Computed values

| crystal | system | theory | remark | TS bond length of the reacting H–C pair [Å] | TS bond length of the reacting Ru–O pair [Å] | TS bond length of the reacting O–H pair [Å] | TS bond length of the reacting Ru–C pair [Å] |
|---|---|---|---|---|---|---|---|
| methylated amorphous SiO₂ with 2.8 Si-CH₃/nm² and 1.4 OH/nm² (model of SiOCH) | reaction O-H* + Ru(tmm)(CO)3 → O-Ru(CO)3(tmm·H)* (Ru(tmm)(CO)3 = tricarbonyl(trimethylenemethane)ruthenium) at a full inhibitor layer of (dimethylamino)dimethyl(3,3,3-trifluoropropyl)silane (bound by SiMe2(C2H4CF3)(NMe2) + H* → SiC5H10F3* + C2H7N; 0.7 per nm²), lateral cell area: 1.45 nm² | r2SCAN+rVV10 | an unconfirmed saddle; one patch of a glass that a learned potential made; the slab may have a lower form | 1.52 | 2.24 | 1.13 | 3.31 |